Calculated properties

| Compound | Symmetry | Case | Functional | Remark | A_iso(¹⁷⁷Hf) [MHz] | Dipolar ¹⁷⁷Hf hyperfine coupling constant T (A∥ = a_iso + 2T) [MHz] |
|---|---|---|---|---|---|---|
| monoclinic hafnium oxide | P2_1/c | (W_Hf + V_Hf) complex, charge -1, spin 1/2, about C1 symmetry, nucleus: Hf with 7 O at 2.05 to 2.26 Å, 3.63 Å from the atom with the most spin | PBEsol on HSE06 geometries | this charge is never the stable one; the isotropic part lacks core polarization | -2.26 | 0.05 |